Formula  Space group  Case  Functional  Remark  Result
monoclinic yttria  -  point defect Gd$_{\mathrm{Y}}$ (site 2 of 3), site fraction 1/18  r2SCAN  -  net spin magnetic moment per cell 7 Bohr magnetons; maximum local spin moment 6.909 Bohr magnetons
In2Se  Cmcm  (001) surface, 12.0 Å film  LDA  doubtful: it includes the strain energy of another functional's geometry  surface energy σ 0.32 J/m²
La5P4S  I4/mmm  -  r2SCAN  -  near-Fermi-level density of states (DOS, window half-width ≈ 0.2 eV) 0.216 states/eV per atom
MnCoS$_{2}$  P$\bar{4}$m2  sheet, thickness of 2 layers  r2SCAN+D3(BJ)  -  cleaving energy 0.46 J/m²